Task: estimate the r²SCAN result for Ta₄GaC₂ in Cmcm.
Answer: ΔH_f -0.57 eV per atom

Q: What does r²SCAN give for Ca₃Ni₄Cu₄ in I4̄3m?
A: The ΔH_f is -0.06 eV per atom.

Q: What does r²SCAN give for Mg₄SnBi in C2/c?
A: The ΔH_f is -0.14 eV per atom.

Task: estimate the r2SCAN+U result for K2CoF5 in Pmmm.
Answer: ΔH_f -2.66 eV per atom

Task: estimate the r2SCAN+rVV10 result for Ba₂ScCl₇ in P2₁/c.
Answer: ΔH_f -2.81 eV per atom

Q: What does r²SCAN give for V₁₂MoSi₃ in Pmmm?
A: The ΔH_f is -0.38 eV per atom.

Q: What does r²SCAN give for Ca₃GaO in Pm3̄m?
A: The ΔH_f is -1.52 eV per atom.

Task: estimate the r²SCAN result for Sr6RhPd2 in P21/c.
Answer: ΔH_f -0.34 eV per atom

Q: What does r2SCAN+rVV10 give for CsAsH in C2/m?
A: The ΔH_f is -0.43 eV per atom.

Task: estimate the r2SCAN+rVV10 result for Ag₂HfTe₃ in P2₁/m.
Answer: ΔH_f -0.47 eV per atom

Q: What does r²SCAN give for Rb3ZnB5O10 in P21/c?
A: The ΔH_f is -2.44 eV per atom.

Task: estimate the r²SCAN result for Sc3IrIn3Sn2 in P-62m.
Answer: ΔH_f -0.59 eV per atom

Task: estimate the r²SCAN result for HfZr₅P₆ in C2/m.
Answer: ΔH_f -1.49 eV per atom

Q: What does r²SCAN give for AcCuOS in P4/nmm?
A: The ΔH_f is -2.24 eV per atom.

Q: What does r2SCAN+rVV10 give for Rb₃SmSc₂Te₆ in C2/m?
A: The ΔH_f is -1.53 eV per atom.

Q: What does r²SCAN give for Cu₃OF₅ in P1̄?
A: The ΔH_f is -1.53 eV per atom.

Q: What does r²SCAN give for Ni₃PdGe₄ in Pm?
A: The ΔH_f is -0.28 eV per atom.

Task: estimate the r²SCAN result for CoNi2Pt9 in P4/mmm.
Answer: ΔH_f -0.10 eV per atom

Q: What does r²SCAN give for MgCoNiAl in F-43m?
A: The ΔH_f is -0.28 eV per atom.

Task: estimate the r2SCAN+rVV10 result for SbS24Cl3 in R3m.
Answer: ΔH_f -0.15 eV per atom

Q: What does r2SCAN+U give for MnFe₃Nb₈O₂₄ in P1?
A: The ΔH_f is -2.75 eV per atom.

Q: What does r2SCAN+rVV10 give for C₁₀H₁₀FN₂O₂V in C2/c?
A: The ΔH_f is -0.42 eV per atom.

Q: What does r²SCAN give for TaNiRuZn in I4̄m2?
A: The ΔH_f is -0.31 eV per atom.

Q: What does r²SCAN give for Rb2CaPuO6 in Fm-3m?
A: The ΔH_f is -2.34 eV per atom.